DFT (r2SCAN) predicts that ScPd₆Sb (P4/mmm) has a density of states within about 0.4 eV of the Fermi level of 0.397 states/eV per atom.
DFT (r2SCAN) predicts that Sn_V in inverse trirutile WV₂O₆ (1/8 substitution) has a density of states within about 0.4 eV of the Fermi level of 0.286 states/eV per atom, a spin polarisation near the Fermi level of 96.51 %, a net spin moment of the cell of 15 μB and a largest spin moment on one atom of 1.669 μB.
DFT (r2SCAN) predicts that CaCu₄P₂ (R3̄m) has a density of states within about 0.4 eV of the Fermi level of 0.178 states/eV per atom.
hybrid DFT (HSE06) predicts that Sr_La in La₂Rh₄AgSb₃ (P4̄m2) (1/8 substitution) has a density of states within about 0.4 eV of the Fermi level of 0.425 states/eV per atom.
DFT (r2SCAN) predicts that Zn_Au in LaAuCuGa₂ (Cmme) (1/6 substitution) has a density of states within about 0.4 eV of the Fermi level of 0.492 states/eV per atom.
hybrid DFT (HSE06) gives neutral Hᵢ in Hf₃Zr₃NiSb₂ (P31m) (cell size N_atoms = 27) a density of states within about 0.4 eV of the Fermi level of 0.451 states/eV per atom.
BEEF-vdW gives As substituting for N (site 6 of 7) in Hf2Ti2Cr3N7 (R3m) (4.76% As) (remark: doubtful: the run may have ended in a false, metastable or unconverged electronic or spin state) a density of states within about 0.4 eV of the Fermi level of 0.673 states/eV per atom, a spin polarisation near the Fermi level of 2.56 %, a net spin moment of the cell of 0.639 μB and a largest spin moment on one atom of 1.658 μB.
DFT (PBEsol) predicts that AuSnSb (R3) has a density of states within about 0.4 eV of the Fermi level of 0.466 states/eV per atom.
hybrid DFT (HSE06) gives Nb₅Cr (Cmmm) a density of states within about 0.4 eV of the Fermi level of 1.015 states/eV per atom.
r2SCAN+SOC gives neutral v_Rh in Zr₅Rh₂Pt (Fmmm) (cell size N_atoms = 32) a density of states within about 0.4 eV of the Fermi level of 1.007 states/eV per atom.
r2SCAN+SOC predicts that neutral Cᵢ in Sc₄PdGa₃ (Pmm2) (cell size N_atoms = 32) has a density of states within about 0.4 eV of the Fermi level of 0.630 states/eV per atom.
DFT (r2SCAN) gives PdAuNiSn2 (P3m1) a density of states within about 0.4 eV of the Fermi level of 0.351 states/eV per atom.
DFT (LDA) predicts that Sb_Si in Zr₅Si₃ (P3̄1m) (1/18 substitution) has a density of states within about 0.4 eV of the Fermi level of 0.551 states/eV per atom.
DFT (LDA) predicts that a neutral Al-on-Cr antisite in CrAl (Imma) (36-atom cell) (remark: doubtful) has a density of states within about 0.4 eV of the Fermi level of 0.805 states/eV per atom, a spin polarisation near the Fermi level of -4.52 %, a net spin moment of the cell of 1.795 μB and a largest spin moment on one atom of 1.444 μB.
DFT (r2SCAN) predicts that In_Sc in scandium monosulfide (ScS) (P6₃/mmc) (1/16 substitution) has a density of states within about 0.4 eV of the Fermi level of 0.416 states/eV per atom.
DFT (r2SCAN) predicts that neutral Cᵢ in Ir₄Co (C2/m) (cell size N_atoms = 30) has a density of states within about 0.4 eV of the Fermi level of 0.865 states/eV per atom, a spin polarisation near the Fermi level of -11.02 %, a net spin moment of the cell of 13.82 μB and a largest spin moment on one atom of 1.976 μB.